DFT results

r²SCAN+U run on Ca5Mn4O9 [I4/mmm] finished: total magnetic moment per atom = 0.0 μB/atom